Calculated properties

Ca2Pd4Zn5 (Fmmm) by r²SCAN => ΔE_f -0.57 eV atom⁻¹